Computed values

1. ZnSnO2 in #99, 1 + 1 superlattice: PBE+D3(BJ) formation enthalpy -1.15 eV atom⁻¹
2. PdTeSe in #156: LDA (remark: doubtful: it includes the strain energy of another functional's geometry) formation enthalpy -0.37 eV atom⁻¹
3. MnP-type PdSi in #62: optB88-vdW (remark: doubtful: it includes the strain energy of another functional's geometry) formation enthalpy -0.45 eV atom⁻¹; vs lab value: formation enthalpy = -57.8 kJ/mol
4. ordered InSb0.75P0.25 in #215: PBEsol (remark: doubtful: it includes the strain energy of another functional's geometry) formation enthalpy -0.07 eV atom⁻¹
5. Al2NP in P3m1: PBE formation enthalpy -0.68 eV atom⁻¹
6. MoS2, sheet: rSCAN (remark: doubtful: it includes the strain energy of another functional's geometry) formation enthalpy -0.99 eV atom⁻¹
7. ordered CsI0.5Br0.5 in #123, 1 + 1 superlattice: PET-OMat-S (machine-learned potential) formation enthalpy -1.75 eV atom⁻¹
8. BaMg2Bi2 in P-3m1: PBE formation enthalpy -0.62 eV atom⁻¹
9. Pb4GeCSn2 in P-4m2, 3 + 3 superlattice: PET-OMAD-S (machine-learned potential) formation enthalpy 0.66 eV atom⁻¹
10. LaYCF in #166, 4 + 4 superlattice: PBEsol formation enthalpy -1.54 eV atom⁻¹
11. FeCo2Ni in #123: MACE-MPA-0 (machine-learned potential) formation enthalpy -0.01 eV atom⁻¹
12. CoNiSi4 in #123: PBE (remark: doubtful: it includes the strain energy of another functional's geometry) formation enthalpy -0.43 eV atom⁻¹
13. Ti2TaVMo2 in #51, 2 + 2 superlattice: PET-OMAD-S (machine-learned potential) formation enthalpy 0.11 eV atom⁻¹
14. Co2Zn2O2TeSe in #156, 1 + 1 superlattice: PBEsol formation enthalpy -0.29 eV atom⁻¹
15. TaS2, sheet: rev-vdW-DF2 formation enthalpy -1.19 eV atom⁻¹
16. FeCoPt2B4 in Pm: LDA formation enthalpy -0.25 eV atom⁻¹
17. HgZnSiSe2S2 in #5, 1 + 1 superlattice: PET-OMAD-S (machine-learned potential) formation enthalpy -0.48 eV atom⁻¹
18. ordered Rb0.25Na0.25Li0.5Se in #164, 2 + 2 superlattice: PBE+D3(BJ) (remark: doubtful: it includes the strain energy of another functional's geometry) formation enthalpy -0.72 eV atom⁻¹
19. ordered Ga0.75Al0.25Sb0.5As0.5 in #38, 1 + 1 superlattice: PET-MAD-S 1.6 (machine-learned potential) formation enthalpy -0.33 eV atom⁻¹
20. ordered Sn0.5Si0.5 in #166: r²SCAN formation enthalpy 0.26 eV atom⁻¹
21. Cs2SnGeBr6 in P4/mmm, 2 + 2 superlattice: PBEsol (remark: doubtful: differences from other cells or methods may come from unequal k-meshes, smearings or other settings) formation enthalpy -1.29 eV atom⁻¹
22. ordered Hf0.5Zr0.5SnS2Se2 in #156, 1 + 1 superlattice: rev-vdW-DF2 formation enthalpy -1.01 eV atom⁻¹
23. NbW2CrP2 in #99: PET-OMat-S (machine-learned potential) formation enthalpy -0.26 eV atom⁻¹
24. ordered In0.5Ga0.5AlO3 in #6, 2 + 2 superlattice: optB86b-vdW (remark: doubtful: it includes the strain energy of another functional's geometry) formation enthalpy -2.49 eV atom⁻¹